* triclinic Hf9Ta7N24 (P-1): r2SCAN formation energy -1.58 eV per atom
* cubic RuTeS (P213): r2SCAN+rVV10 magnetic moment 0.00 μB per atom
* triclinic Na8Mg2In4SnGeTeSe4S11 (P1): r2SCANh calculated least direct gap 0.87 eV, calculated band gap with spin-orbit coupling 0.82 eV, density 4.04 g/cm³, energy above competing phases 64 meV/atom
* tetragonal Mn3Rh2Ir2 (I4/mmm): r2SCAN density 13.18 g/cm³, energy above competing phases 17 meV/atom, cohesive energy 5.35 eV/atom, states at Fermi level 0.69 per eV per atom
* tetragonal Ag2MgSiS4 (I-4): r2SCAN volume 21.6 Å³ per atom
* monoclinic Mg6SeS5 (C2/m): r2SCAN calculated band gap 3.23 eV
* Mg3Ga6Al4Sn3P16 (P-43n): HSE06 calculated least direct gap 2.34 eV, calculated band gap with spin-orbit coupling 2.31 eV
* YCdAsSe (P3m1), (11-20) surface: r2SCAN+rVV10 surface energy 0.85 J/m²
* cubic BaCuGa (P213), (100) slab: r2SCAN work function 2.69 eV
* orthorhombic Rb2AgVTe4 (Fddd): r2SCAN+rVV10 formation energy -0.69 eV per atom
* monoclinic Cs2Cu2TiSiO6 (P2/c), (010) slab: HSE06, as a correction to r2SCAN+rVV10 ionisation energy by HSE06 2.31 eV, electron affinity by HSE06 at the most stable face -0.43 eV
* rhombohedral Er3PdCu (R3), (10-11) slab: r2SCAN surface energy 1.13 J/m²